First-principles data

Formula	Space group	Case	Theory	Remark	Result
CrSe2	-	sheet, +1% uniaxial strain in its plane, at right angles to a shortest lattice vector	DFT-LDA	-	D(E) averaged from about 0.2 eV below to about 0.2 eV above E_F 0.876 states/eV per atom; near-E_F spin polarization 88.80 %; largest on-site spin moment 2.272 Bohr magnetons; total energy per atom referenced to zero strain 0.482 meV atom⁻¹; uniaxial stress (tension positive) 0.561 N/m
MnPdGe	P6̄2m	-	GGA-PBEsol	-	D(E) averaged from about 0.2 eV below to about 0.2 eV above E_F 0.321 states/eV per atom; near-E_F spin polarization -36.34 %; largest on-site spin moment 3.436 Bohr magnetons
antiperovskite Mn₃GaC	-	-	GGA-PBE	-	D(E) averaged from about 0.2 eV below to about 0.2 eV above E_F 0.761 states/eV per atom; near-E_F spin polarization -40.02 %; G_H 120.8 GPa; Hill Young's modulus E_H 304.9 GPa; elastic constant C11 439.5 GPa; elastic constant C12 100.1 GPa
NiPtS₂	P3̄m1	-	GGA-PBE	-	D(E) averaged from about 0.2 eV below to about 0.2 eV above E_F 0.613 states/eV per atom; avg. Fermi velocity v_F 3.322 10⁵ m/s
Pb₂HgSn₂Te₅	P4mm	pressurized to 4 GPa	r2SCAN+rVV10	-	D(E) averaged from about 0.2 eV below to about 0.2 eV above E_F 0.266 states/eV per atom
V₂H	C2/m	+3% (001) biaxial strain	GGA-PBE	-	D(E) averaged from about 0.2 eV below to about 0.2 eV above E_F 0.706 states/eV per atom; avg. Fermi velocity v_F 3.409 10⁵ m/s; total energy per atom referenced to zero strain 14.65 meV atom⁻¹; mean biaxial stress (tension positive) 8.069 GPa
Si₃C₂Sn	I4̄m2	pressurized to 20 GPa	GGA-PBEsol	-	D(E) averaged from about 0.2 eV below to about 0.2 eV above E_F 0.340 states/eV per atom
fcc Cs	-	-	GGA-PBE	-	D(E) averaged from about 0.2 eV below to about 0.2 eV above E_F 1.244 states/eV per atom; avg. Fermi velocity v_F 5.549 10⁵ m/s; structural energy difference ΔE relative to the bcc phase 0.00 meV atom⁻¹
InB4N5	R3m	-	DFT-LDA	doubtful	D(E) averaged from about 0.2 eV below to about 0.2 eV above E_F 0.156 states/eV per atom
SnTiMoS₆	Cm	-	DFT-LDA	-	D(E) averaged from about 0.2 eV below to about 0.2 eV above E_F 0.470 states/eV per atom
HfZrTiN3	P3m1	-2.4% biaxial strain in the (0001) plane	GGA-PBEsol	-	D(E) averaged from about 0.2 eV below to about 0.2 eV above E_F 0.329 states/eV per atom; total energy per atom referenced to zero strain 19.12 meV atom⁻¹; mean biaxial stress (tension positive) -12.21 GPa
HfZrTaSe₆	-	free-standing 2D crystal	DFT-LDA	doubtful	D(E) averaged from about 0.2 eV below to about 0.2 eV above E_F 0.432 states/eV per atom
BaFe2ZrO6	P4/mmm	-	r²SCAN	-	D(E) averaged from about 0.2 eV below to about 0.2 eV above E_F 0.434 states/eV per atom; near-E_F spin polarization -60.74 %
ZrNb3Si4	Pmmm	-	GGA-PBEsol	doubtful	D(E) averaged from about 0.2 eV below to about 0.2 eV above E_F 0.496 states/eV per atom
Hf₄CAs₄	I4/mmm	-	SCAN	doubtful	D(E) averaged from about 0.2 eV below to about 0.2 eV above E_F 0.107 states/eV per atom
TaVS₅	I4mm	pressurized to 2 GPa	GGA-PBEsol	-	D(E) averaged from about 0.2 eV below to about 0.2 eV above E_F 0.555 states/eV per atom
Cu₂NiSn	Amm2	uniaxial [010] strain of +1.2%	GGA-PBEsol	-	D(E) averaged from about 0.2 eV below to about 0.2 eV above E_F 0.446 states/eV per atom; total energy per atom referenced to zero strain 0.654 meV atom⁻¹; σ (uniaxial, tension positive) 1.271 GPa
WHfO₄	Cmmm	+1.2% (001) biaxial strain	GGA-PBE	-	D(E) averaged from about 0.2 eV below to about 0.2 eV above E_F 0.737 states/eV per atom; total energy per atom referenced to zero strain 2.788 meV atom⁻¹; mean biaxial stress (tension positive) 3.521 GPa
MoGeSi	I4mm	uniaxial [110] strain of +1.5%	DFT-LDA	doubtful	D(E) averaged from about 0.2 eV below to about 0.2 eV above E_F 0.146 states/eV per atom
InSb	Pmmn	uniaxial [100] strain of -2.25%	PBE+D3(BJ)	-	D(E) averaged from about 0.2 eV below to about 0.2 eV above E_F 0.409 states/eV per atom
Fe2PtNi	P3m1	on the lattice of Ru2PtNi	GGA-PBEsol	-	D(E) averaged from about 0.2 eV below to about 0.2 eV above E_F 1.155 states/eV per atom; avg. Fermi velocity v_F 2.604 10⁵ m/s; near-E_F spin polarization -67.27 %; largest on-site spin moment 2.785 Bohr magnetons
Ga₃NPAs	P3m1	-	DFT-LDA	-	D(E) averaged from about 0.2 eV below to about 0.2 eV above E_F 0.083 states/eV per atom
Eu₃GaO	Pm3̄m	uniaxial [111] strain of -1.5%	GGA-PBE	doubtful	D(E) averaged from about 0.2 eV below to about 0.2 eV above E_F 1.988 states/eV per atom; near-E_F spin polarization 56.22 %
SrCu₂N₂	P2/m	-1.5% (010) biaxial strain	r2SCAN+D3(BJ)	-	D(E) averaged from about 0.2 eV below to about 0.2 eV above E_F 0.644 states/eV per atom
antiperovskite Fe₃NiN	-	-	revTPSS	-	D(E) averaged from about 0.2 eV below to about 0.2 eV above E_F 0.841 states/eV per atom; near-E_F spin polarization -64.60 %; largest on-site spin moment 2.423 Bohr magnetons
MoGa₄	Immm	-	RPBE	doubtful	D(E) averaged from about 0.2 eV below to about 0.2 eV above E_F 0.222 states/eV per atom
NaMgGa₈	C2/m	-	rVV10	doubtful	D(E) averaged from about 0.2 eV below to about 0.2 eV above E_F 0.265 states/eV per atom
TaWO₄	Cmmm	-	WC	-	D(E) averaged from about 0.2 eV below to about 0.2 eV above E_F 0.446 states/eV per atom
KNdTe₂	R3̄m	-	GGA-PBE	-	D(E) averaged from about 0.2 eV below to about 0.2 eV above E_F 1.266 states/eV per atom; avg. Fermi velocity v_F 0.858 10⁵ m/s; near-E_F spin polarization 99.83 %; largest on-site spin moment 3.207 Bohr magnetons
ZrC	P6₃/mmc	starting from the NiAs-type structure	revPBE	-	D(E) averaged from about 0.2 eV below to about 0.2 eV above E_F 0.284 states/eV per atom; avg. Fermi velocity v_F 4.260 10⁵ m/s
CdI2-type IrTe₂	-	-	r2SCAN+rVV10	-	D(E) averaged from about 0.2 eV below to about 0.2 eV above E_F 0.577 states/eV per atom; avg. Fermi velocity v_F 5.572 10⁵ m/s
Zn3PBi	Pmm2	-	WC	-	D(E) averaged from about 0.2 eV below to about 0.2 eV above E_F 0.249 states/eV per atom